DFT results

Ag2Pd5Zr (I4/mmm) by PBEsol → K_0 171 GPa